Computed values

H-elimination step cyclo[CH(O)CH2CH2CHCHCH]* → cyclo[CH(O)CH2CHCHCHCH]* + H* on an Ru(10-15) slab
functional: rev-vdW-DF2
remark: this method missed its lab check
E_a from the adsorbed reactant: 0.21 eV

decomposition of surface-bound CH3CC to surface-bound CH2CC and hydrogen adatom on Mo(111)
functional: optB88-vdW//rev-vdW-DF2
remark: the same calculation in rev-vdW-DF2 missed its lab check
E_a from the adsorbed reactant: 0.46 eV